Calculated properties

the reaction RuCp(CO)2* → Ru(CO)2* + (Cp)* on Ru(10-11) was studied in rev-vdW-DF2 (remark: this method missed its lab check; a much lower path may exist; DFT didn't follow the whole path), where its forward activation barrier from the adsorbed reactant equals 1.48 eV. the aqueous cleavage of the Sn-O bond of Sn(OH)3-OGa(OH)2(H2O) (a cluster model of an oxide of In, Ga, Zn or Sn, such as IGZO or ITO) by HF with H3O⁺ (3 further explicit waters, etchant at 1 mol/L, its parts already together, a path on which the metal first binds the new group) was studied in ωB97M-V/C-PCM//B3LYP-D4 (remark: this method missed its lab check; the metal has fewer neighbors than in many solids, so may react far more easily than its film; the metal may hold too few waters; ωB97M-V's barriers on metals are below measured ones; forms with a further bridge, which can be much lower, were left out), where its log10(k_Eyring/s⁻¹) per bond at 25 °C with 1 mol/L pre-associated etchant equals -0.1. Within LAK + Landauer transport, S substituting for Al at the Σ5 (310)[001] symmetric tilt grain boundary in θ-CuAl2 (solute coverage 1.1 atoms/nm²) (remark: the same calculation in r2SCAN missed its lab check on pure metals' clean boundaries; may include another fault beside the boundary; may not be converged) is found to have a ΔRA relative to the clean boundary of 0.193 fΩ m², an AR of 0.717 fΩ m², an average reflection probability R of 39.5 % and a conductance per area from the Landauer formula of 0.5508 ×10¹⁵ S/m². The point defect Co_i in rhombohedral Bi2Se3 (space group R-3m) was studied in r2SCAN+rVV10 (remark: a lower state may be missing), where its unpaired electron number in the q = +2 state equals 3, its unpaired electron number in the q = +1 state equals 2, its Co site-projected magnetic moment inside the PAW augmentation sphere, defect charge +2 equals 2.30 μB and its Co site-projected magnetic moment inside the PAW augmentation sphere, defect charge +1 equals 1.85 μB. Within DLPNO-CCSD(T)/CBS//B3LYP-D4 plus ωB97M-V/SMD solvation, the aqueous cleavage of the Si-C bond of SiF3-C≡CH (a cluster model of a low-k film, as made or after a plasma) by acid hydrolysis with H3O⁺ (3 extra explicit H2O, [etchant] = 1 M, associative alternative to the lowest pathway found) (remark: this method missed its lab check; probably too high, as the hydronium must stay beside the bond) is found to have a Gibbs energy of activation at 25 °C taken as the largest increase from the reactants or any preceding minimum of 146.8 kJ/mol. an unsupported 8-cation-layer HfO2 (110) slab cleaved from the tetragonal P42/nmc phase (indexed using lattice constants 3.6 × 3.6 × 5.2 Å, uncoated, variable-cell relaxation in plane, as-cut area basis) was studied in LDA on r2SCAN+rVV10 geometries (remark: not checked against measurements), where its magnitude of the vacuum-level step across the film equals 0.08 eV. An O atom (bonded to 2 In and 2 Zn; 3.09 Å from the defect) at an O vacancy (charge +2; the missing O was bonded to 1 In and 3 Zn; nearest metals Zn at 1.9 Å, Zn at 2.1 Å, In at 2.5 Å, Zn at 2.6 Å and Zn at 3.1 Å) in amorphous InGaZnO_x (In/Ga/Zn molar ratio 2/1/3) was studied in HSE06 on r2SCAN geometries (remark: such values missed their lab check; a learned potential made the glass), where its ¹⁷O quadrupolar coupling constant C_Q equals -1.71 MHz. Within r2SCAN+rVV10, the surface formed by adsorbing HF on bare rutile SnO2(110) at an areal density of 0.8 nm⁻² (A = 1.29 nm² per surface cell) (remark: from a provisional projection; sensitive to the slab's thickness) is found to have a mean ICOHP in the starting surface of the oxygen–tin back bonds that remain intact, surface O subsequently bonded to 1 added H of -6.07 eV and an average O-Sn back-bond ICOHP after surface modification (unbroken bonds, surface O with 1 added H) of -4.13 eV. Within DFT (r2SCAN), FeAl (space group Pm-3m) (in tension along [111], other stresses relaxed) (remark: a lower, probably false magnetic state was set aside; run without spin, though a magnetic state lies lower at the highest stress) is found to have a strain energy at 15% tensile strain of 194.5 meV/atom. Within DFT (r2SCAN), Pd2Si (space group P-62m) (Fe2P-type phase, under pure shear stress on (01-10) along [0001]) (remark: past the first instability in r2SCAN) is found to have a stiffness of the softest long-wavelength acoustic mode at a shear strain of 10.5% of -39.3 GPa and a stiffness of the softest long-wavelength acoustic mode at a shear strain of 15.8% of -136.2 GPa. Within optB88-vdW//rev-vdW-DF2, the decomposition of SiH2I2* into SiHI2* and H* over Si-terminated C54 TiSi2(111) with N(CH3)2 preadsorbed at 3.7 × 10¹⁴ cm⁻² (lateral cell area: 1.36 nm²) (remark: the same calculation in rev-vdW-DF2 missed its lab check on clean surfaces' barriers; the layer rearranges into a higher form than its reference, and a lower one may exist) is found to have a reverse activation energy relative to the separately adsorbed products of 1.41 eV. Sn cluster with 4 atoms on a free-standing MoS2 single layer containing V_S at one in 16 top S sites (most stable of the structures adsorbed flat) was studied in r2SCAN+rVV10 (remark: the flat form isn't level), where its shortest Sn-Sn internuclear distance in the cluster equals 2.92 Å, its min. distance to a surface sulfur atom equals 2.64 Å, its cluster net charge from Bader analysis equals 1.00 e, its total Hirshfeld spin moment of the cluster equals 0.0 μB and its energy to detach the cluster from the support with its shape held frozen (positive if bound) equals 3.70 eV. Within r2SCAN+rVV10, monoclinic (P21/c) Hf0.5Zr0.5O2 with Y on 6.25% of the cation sites and Cl on 3.12% of the anion sites (stress-free, one quasi-random Hf15Zr15Y2O62Cl2 cell) (remark: not checked against measurements) is found to have a shortest lattice parameter of the pseudocubic cell of 5.137 Å, a median of the three pseudocubic lattice parameters of 5.259 Å and a longest pseudocubic lattice parameter of 5.277 Å. Within HISS, Al on Ga's site near the interface of amorphous Al2O3 on β-Ga2O3(-201) (7.0 Å on the β-Ga2O3 side of interface 1) (remark: one site in one model; shallow levels aren't counted) is found to have a stable charge across the gap of β-Ga2O3 of 0.00 e. Within r2SCAN ΔSCF on HSE06 geometries, a Hf atom (bonded to 4 O at 1.94 to 2.23 Å and 1 Hf at 3.23 Å; 1.7 Å from the defect's centre; 1.0 Å into the monoclinic HfO2 from the interface) at an O vacancy (charge 0; 0.8 Å into the monoclinic HfO2 from the interface) in a stack of monoclinic HfO2(001) film on an amorphous SiO2 substrate (remark: atoms' shifts narrowly missed their lab check; one small model of the interface; the frozen core made Hf's shifts 21% too large in test molecules) is found to have a Hf 4f core-level shift relative to the same atom in the defect-free structure of -0.57 eV. Within r2SCAN+rVV10, one NO molecule in organosilicate glass (SiCOH) with one methyl group to each Si (modelled as Si22C22O33H66) (at one cell's lowest site, centred 2.36 Å from the nearest atom of the undisturbed glass, closest contact O to H 2.67 Å) (remark: not checked against measurements; the glass is a bond-switching model; the search can miss sites where the gas takes an electron or reacts) is found to have a solution energy (relative to the free gas, negative if bound) of -0.30 eV and a change in zero-point energy on dissolution of 0.03 eV. the reaction SiH3N(CH3)2* → N(CH3)2* + SiH3* on Si-terminated tetragonal MoSi2(112) precovered with 8.1 Cl per nm² (1.24 nm² cell) was studied in rev-vdW-DF2 (remark: the layer has a lower arrangement that the search missed; the surface itself rearranges; the layer rearranges into a higher form than its reference, and a lower one may exist; may include a further rebuilding of the surface), where its TS N···Si distance (bond cleavage) equals 2.36 Å, its rigid-slab imaginary frequency at the first-order saddle point, given as a positive number equals 202 1/cm, its net adsorbate charge at the transition state from Bader analysis equals -0.39 e and its ΔZPE‡ (forward) equals 0.01 eV. Mg on Si's site next to P on C's site in 4H-SiC (space group P63mc) (4H polytype, charge +2, spin 3/2, on the quasi-cubic site of C and the quasi-cubic site of Si, about C3v symmetry, nucleus: P with 3 Si at 2.17 Å and 1 Mg at 2.39 Å, part of the defect, 3.18 Å from the atom with the most spin) was studied in PBEsol on HSE06 geometries (remark: the isotropic part lacks core polarization; in a test radical the isotropic part was over 25% off the all-electron value), where its ³¹P isotropic hyperfine interaction a_iso equals 97.8 MHz and its anisotropic part of the ³¹P hyperfine tensor, (A∥ − a_iso)/2 equals 20.8 MHz. Within PBE0-D3(BJ) on r2SCAN+rVV10 geometries, one Ar atom in Ga2O3 glass (at one cell's bottleneck, in a ring of 5 Ga and 5 O atoms, centred 1.12 Å from the nearest atom of the undisturbed glass, closest contact Ar to O 2.57 Å) (remark: not checked against measurements; a learned potential made the glass; bonds of the glass change; a lower path may be missing) is found to have an activation energy for permeation, from the gas phase to the top of the easiest path through the glass of 4.23 eV and a migration barrier from the lowest-energy site to the highest saddle point on the most favorable path through the glass of 2.59 eV. A Zn atom (bonded to 4 O; 3.74 Å from the defect) at an O vacancy with one H 4.2 Å away (charge -1; as H on metal; the missing O was bonded to 4 Zn; the metals nearest to the vacant site are Zn at 1.5 Å, Zn at 1.7 Å, In at 2.1 Å, Zn at 2.7 Å and Zn at 3.3 Å) in amorphous InGaZnO_x (In/Ga/Zn molar ratio 1/1/4) was studied in HSE06 on r2SCAN geometries (remark: such values missed their lab check; a learned potential made the glass; it may ionize in a larger cell; metals trap two of the electrons, and in HSE06 such forms are almost never as stable as charge +1), where its ⁶⁷Zn quadrupole coupling C_Q (eQV_zz/h) equals -15.2 MHz. Within DFT (r2SCAN), osmium diffusion via vacancies in Mo3Si (space group Pm-3n) (Mo sublattice, paired with V_Mo, rich limits at the elemental references or the onset of spontaneous vacancy formation, other compounds not considered) (remark: this method missed its lab check; an upper bound; diffusion in real samples may be far faster) is found to have a Mo-rich activation energy for diffusion via equilibrium vacancies of 4.83 eV and a Si-rich activation energy for diffusion via equilibrium vacancies of 4.38 eV. The W-W pair (W on Cu's site) in Cu (space group Fm-3m) (separated by 4.42 Å, their lattice sites by 4.37 Å, 2 host atoms adjacent to both, 108-site supercell) was studied in DFT (r2SCAN), where its local magnetic moment on W equals 0.00 μB. CH3CH(CH3)NCCH3* dissociating to CH3CH(CH3)NCCH2* + H* on Al/Cu-terminated η2-CuAl(001) (b < c < a) was studied in rev-vdW-DF2, where its TS C···H distance (bond cleavage) equals 1.72 Å, its rigid-slab imaginary frequency at the first-order saddle point, given as a positive number equals 762 1/cm, its net adsorbate charge at the transition state from Bader analysis equals -1.66 e and its ΔZPE‡ (forward) equals -0.19 eV. Within r2SCAN+rVV10//rev-vdW-DF2, the reaction MoNBr2* → MoBr2* + N* on Mo/N-terminated β-Mo2N(001) (remark: this method puts whole depositions too far uphill) is found to have a reaction energy relative to isolated adsorbed species, without coadsorbate interactions of -0.02 eV. Within DFT-PBEsol, yttrium solute at the Σ3[1-10](111) symmetrical tilt grain boundary in body-centered cubic molybdenum (one solute per 0.69 nm² of boundary area) (remark: only its sign in r2SCAN was checked against measurements) is found to have a change in Griffith work of interfacial separation per solute atom (Rice-Wang, negative if embrittling), solute kept at the site where cleavage finds it of -0.26 eV. The band of the Al-O stretch of OH bonded to two Al and Zn (one mode per cell) at the reacting site after the step O-SiMe3* + ZnEt2 → O-ZnEt* + SiMe3Et (earlier: SiMe3(NMe2) binds at O-H and loses NMe2 as HNMe2) on hydroxylated α-Al2O3(0001), with 15.3 bridging OH per nm² (1.4 nm² cell) was studied in DFT-PBEsol (remark: such values missed their lab check in r2SCAN+rVV10; another conformer than in r2SCAN+rVV10; the product may have lower forms; less sure, as it couples to atoms that were held), where its harmonic frequency equals 644 1/cm. the intermediate that forms as the H2F3⁻ ion splits the Si–N bond of an aqueous Si(CH3)(OH)2-NHSiH3 cluster used to model SiCN (3 further explicit waters, etchant at 1 mol/L, associative path; at this point: adduct) was studied in ωB97M-V/SMD//B3LYP-D4, where its Si(central)–N(leaving) Wiberg index equals 0.36, its q_IAO(central Si) equals 1.80 e, its charge of the departing N atom in the intrinsic atomic orbital basis equals -0.95 e and its WBI(Si–F, new bond) equals 0.50. F-43m AlSb containing 2.7×10²⁰ cm⁻³ of Ge_Al defects (1.56% of Al sites) (ordered doping with neutral centers, lattice parameters constrained to undoped r2SCAN+rVV10 values, excluding spin-orbit coupling) was studied in DFT (r2SCAN) (remark: not checked against measurements), where its conduction electron group velocity as a fraction of the undoped band's at the filling level for one electron per dopant atom, corrected for folding by the dopant superlattice equals 0.99, its unfolded conduction-band spectral weight at the Fermi level expected for one electron per dopant equals 92 %, its Ge character of the conduction band at the Fermi level corresponding to one electron per dopant equals 1.9 % and its replaced-atom character of the undoped conduction band at the energy corresponding to a filling of one electron per dopant equals 0.7 %. Ni3Si (space group Pm-3m) (L12, (111)[11-2] shear, remaining stress components relaxed to zero) was studied in DFT (r2SCAN) (remark: past the first instability in r2SCAN), where its interatomic distance of the most elongated Ni-Si neighbor pair at 21% applied shear strain equals 2.722 Å. Cd-doped cubic BN (F-43m) with 1.56% of the B sites substituted (1.3×10²¹ cm⁻³) (neutral dopants in a periodic supercell, undoped r2SCAN lattice parameters, without SOC) was studied in TASK on r2SCAN geometries (remark: not checked against measurements), where its unfolded valence-band dispersion velocity relative to the undoped valence band, at the energy where one hole per dopant would be accommodated equals 0.88, its fraction of spectral weight preserved in the unfolded valence band at the energy that one hole per impurity atom would reach equals 73 %, its fraction of valence-band states on Cd at the Fermi energy set by one hole per dopant equals 2.6 % and its undoped-host share of the valence band on the replaced atom at the Fermi level for one hole per dopant equals 0.2 %. the reaction AlH3(N(CH3)3)* → AlH2(N(CH3)3)* + H* on Al-terminated γ-TiAl(110) precovered with 8.8 Cl per nm² (1.37 nm² cell) was studied in harmonic transition-state theory on r2SCAN+rVV10//rev-vdW-DF2 (remark: the same calculation in rev-vdW-DF2 missed its lab check on clean surfaces' barriers; the surface itself rearranges; the layer rearranges into a lower form than its reference; an adsorbed state may be short-lived; it may split as it lands; the layer has a lower arrangement that the search missed; counts from the reactant's rearranged layer; the search may have missed a lower arrangement of the layer; may include a further rebuilding of the surface; the layer is metastable; no saddle, as the path falls straight to the products; the slab's lower magnetic state isn't used; may be too fast, as any rise to the separated fragments isn't counted), where its 200 °C forward rate constant, log10(k/s⁻¹) equals 9.7, its 300 °C forward rate constant, log10(k/s⁻¹) equals 10.1 and its 400 °C forward rate constant, log10(k/s⁻¹) equals 10.4. Within PBEsol ΔSCF on r2SCAN+rVV10 geometries, an N atom (in C6H18N3Sn; bonded to 2 C and Sn, and to Zn of the surface; one of 2 alike) of the adsorbed product of the step Sn(NMe2)4 → Sn(NMe2)3* + NMe2* on pristine wurtzite ZnO(10-10) (coverage = 0.75/nm2) (remark: not checked against measurements; the product may have lower forms) is found to have a N 1s binding energy shift with respect to N bound to 2 C and one Sn in gas-phase TDMASn of 0.59 eV.